Simulation summary

* Sc3Rh2PdGa3 in P31m, neutral Ga vacancy, 27-atom cell, from the pure elements: GGA-PBEsol defect formation energy 2.12 eV
* orthorhombic Bi3Sb5O4S8 in No. 44: LDA (remark: doubtful: it includes the strain energy of another functional's geometry) formation energy per atom -0.78 eV/atom
* monoclinic Bi4Sb2SeTe8 in No. 8, free-standing 2D crystal, number of layers: 2: r²SCAN+D3(BJ) (remark: doubtful) conduction band minimum below the vacuum level 4.52 eV
* tetragonal Zr4NbGa3 intermetallic in No. 140, (101) surface, slab thickness = 4.7 Å: r²SCAN D(E) averaged from about 0.2 eV below to about 0.2 eV above EF 0.817 states/eV per atom
* monoclinic Mg2IrZn2 intermetallic in No. 15, (001) surface, slab thickness = 9.9 Å: r²SCAN-L electron work function 3.92 eV
* tetragonal Cr2As (chromium arsenide) in No. 129, substitutional Mo on the Cr site (9-fold site), 1 out of 16: r²SCAN (remark: doubtful) lattice constant a 3.808 Å, lattice parameter c 6.366 Å, average distance from the impurity site to the 9 nearest atoms 2.736 Å, relative variation of the volume per atom -0.595 %
* tetragonal LaAg2Zn2 intermetallic in No. 139, (100) surface, slab thickness = 4.3 Å: LDA (remark: doubtful: it includes the strain energy of another functional's geometry) surface energy σ 1.13 J m⁻²
* Pd4Au2Cu5 in C2/m, (001) surface, 11.6 Å film: r²SCAN mean NN distance 2.594 Å, slab thickness d between the centres of the outermost atoms 10.94 Å, shortest interatomic distance 2.537 Å
* HfMo2Ti2S5Se5 in Cm: rVV10 volume 21.3 A^3/atom
* tetragonal Fe2Al intermetallic in No. 139, (101) surface, slab thickness = 13.6 Å: HISS computed band gap Eg 0.00 eV
* monoclinic Sc2TaNbO8 (scandium tantalum niobium oxide) in No. 3, substitutional Y on the Sc site (site 2 of 2), 1 out of 4: WC computed width of the largest electronic gap close to EF 3.630 eV, computed energy of the lowest unoccupied state relative to the highest occupied state 3.630 eV
* orthorhombic Ga2GeO5 in No. 58, substitutional B on the Ga site (5-fold site), 1 out of 8: PBEsol+D3 computed width of the largest electronic gap close to EF 2.436 eV, computed energy of the lowest unoccupied state relative to the highest occupied state 2.436 eV